First-principles data

Task: estimate the DFT (r2SCAN) result for Ba2ZnAl7 in P-4m2.
Answer: lattice constant a 4.536 Å and c lattice constant 11.35 Å

Q: What does PET-OMAD-S (machine-learned potential) give for In-site Cd (Cd_In) in Mg4Ag3In in P4/mmm (substituted fraction x = 1/4)?
A: The energy of substitution is -0.10 eV.

Task: estimate the B3LYP result for double perovskite MgLa2GeO6.
Answer: theoretical max. energy gap near EF 6.488 eV and theoretical E_LUMO − E_HOMO 6.488 eV

Task: estimate the HSE12 result for a calcium metavanadate(010) slab in C2/c (9.8 Å thin film).
Answer: theoretical direct gap Eg,dir 5.352 eV

Q: What does DFT-PBEsol give for La3Ga2Ge4 in C2/m?
A: The formation energy from the elements is -0.76 eV atom⁻¹.

Task: estimate the BEEF-vdW result for Au-site Bi (Bi_Au) in delta-AuSn (substituted fraction x = 1/16) (remark: doubtful: it includes the strain energy of another functional's geometry).
Answer: energy of substitution 1.08 eV

Q: What does vdW-DF3-opt1 give for In4PbGe3Te4 in Pm (remark: doubtful: it includes the strain energy of another functional's geometry)?
A: The formation energy referenced to the R-3m phases of InGeTe and InPbTe is -1.230 meV atom⁻¹.

Q: What does DFT (r2SCAN) give for a neutral vacancy on the O sublattice (V_O) (site 4 of 5) in Cs2Se2O5 in P1 (27 atoms per supercell, pure elements as reference) (remark: doubtful: it includes the strain energy of another functional's geometry)?
A: The formation enthalpy is 2.34 eV.

Task: estimate the PET-OMat-S (machine-learned potential) result for a Fe2Ni3Cu(110) slab in P4/mmm (10.5 Å thin film).
Answer: surface energy per unit area 2.31 J/m^2

Task: estimate the DFT (r2SCAN) result for CoFePd3Ni3 in P4mm.
Answer: total magnetic moment per atom 1.09 Bohr magnetons per atom

Task: estimate the hybrid DFT (HSE06) result for Ag-site Au (Au_Ag) in Ag2HgSe2 in P-1 (substituted fraction x = 1/14) (remark: doubtful: it includes the strain energy of another functional's geometry).
Answer: energy of substitution 0.04 eV

Q: What does hybrid DFT (HSE06) give for SrSbS2I in P21/m?
A: The lattice constant a is 7.675 Å, the cell length b is 5.259 Å, the c lattice constant is 8.932 Å, the crystal density is 3.836 g cm⁻³, the average distance from each atom to its closest neighbor is 2.702 Å and the conventional unit cell angle β is 106.0 deg.

Task: estimate the r2SCAN+rVV10 result for O-site N (N_O) (site 2 of 3) in CsTaP2O8 in C2/m (substituted fraction x = 1/24).
Answer: total spin moment per cell 1 μ_B and highest spin magnetic moment among all atomic sites 0.549 μ_B

Q: What does DFT (r2SCAN) give for the (110) surface of MgNiN in P4/mmm (13.2 Å film)?
A: The total magnetic moment per atom is 0.28 Bohr magnetons per atom.

Task: estimate the DFT-PBEsol result for a neutral Ba vacancy in Ba2CuSi2O7 in C2/c (24-atom cell, from the pure elements).
Answer: formation enthalpy 8.53 eV

Q: What does SG4 give for S-site Sb (Sb_S) (site 2 of 7) in TaW3S7Se in Cm (substituted fraction x = 1/14)?
A: The DOS within ~0.4 eV of EF is 0.409 states/eV per atom.